At the r²SCAN+rVV10 level, the Co<sub>Ni</sub><sup>0</sup> defect (site 1 of 4) in tetragonal IrCoNi<sub>4</sub>Al<sub>6</sub> (I4mm, tetragonal) (relative to the pure elements, supercell of 24 atoms) shows a formation enthalpy of 0.09 eV.

At the DFT (PBEsol) level, a neutral Se vacancy (site 1 of 2) in Sc5AsSe4 (Immm) (30-atom cell, from the pure elements) shows a formation enthalpy of 3.75 eV.

According to MACE-MPA-0 (machine-learned potential), the V<sub>S</sub><sup>0</sup> defect (next to 2 Al, 1 Cd and 1 Cu) in monoclinic CuCdAlS<sub>3</sub> (Cm, monoclinic) (relative to the pure elements, supercell of 36 atoms) has a formation enthalpy of 3.31 eV.

According to DFT (PBEsol), the Th<sub>i</sub><sup>0</sup> defect in monoclinic Rb<sub>2</sub>CaThSe<sub>4</sub> (P2/m, monoclinic) (relative to the pure elements, supercell of 32 atoms) has a formation enthalpy of 2.94 eV.

According to PET-OMAD-S (machine-learned potential), the V<sub>S</sub><sup>0</sup> defect (site 2 of 2) in monoclinic La<sub>6</sub>SiP<sub>2</sub>S<sub>3</sub> (C2/m, monoclinic) (relative to the pure elements, supercell of 36 atoms) has a formation enthalpy of 4.02 eV.

At the r2SCAN meta-GGA level, the V<sub>Se</sub><sup>0</sup> defect (site 3 of 3) in rhombohedral ordered MoSe<sub>1.5</sub>Te<sub>0.5</sub> (R3m, rhombohedral) (relative to the pure elements, supercell of 24 atoms) (remark: doubtful: it includes the strain energy of another functional's geometry) shows a formation enthalpy of 3.26 eV.

At the DFT-LDA level, the Vac<sub>V</sub><sup>0</sup> defect in tetragonal V<sub>2</sub>W (I4/mmm, tetragonal) (27-atom host supercell, V-rich regime) (remark: doubtful: it includes the strain energy of another functional's geometry) shows a formation enthalpy of 3.69 eV.

According to r2SCAN meta-GGA, the V<sub>Co</sub><sup>0</sup> defect (site 1 of 2) in rhombohedral Hf<sub>4</sub>IrCo<sub>3</sub> (R-3m, rhombohedral) (relative to the pure elements, supercell of 32 atoms) has a formation enthalpy of 1.89 eV.

At the r2SCAN meta-GGA level, a neutral K vacancy (8-fold site) in K2As3 (Fmmm) (30-atom cell, K-rich) shows a formation enthalpy of 2.02 eV.

At the BEEF-vdW level, a neutral Ga vacancy (site 1 of 3) in Ca2Au3Ga4Al (P-4m2) (30-atom cell, from the pure elements) (remark: doubtful: it includes the strain energy of another functional's geometry) shows a formation enthalpy of 0.52 eV.

According to SCAN, the Si<sub>Sn</sub><sup>0</sup> defect (next to 2 Ge and 2 Si) in monoclinic ordered Si<sub>0.5</sub>Ge<sub>0.3</sub>Sn<sub>0.2</sub> (Cm, monoclinic) (relative to the pure elements, supercell of 30 atoms) (remark: doubtful: it includes the strain energy of another functional's geometry) has a formation enthalpy of -0.19 eV.

At the DFT (PBEsol) level, the V<sub>Nb</sub><sup>0</sup> defect (site 2 of 4) in cubic Nb<sub>15</sub>Ru (Pm-3m, cubic) (32-atom host supercell, Nb-rich regime) shows a formation enthalpy of 2.37 eV.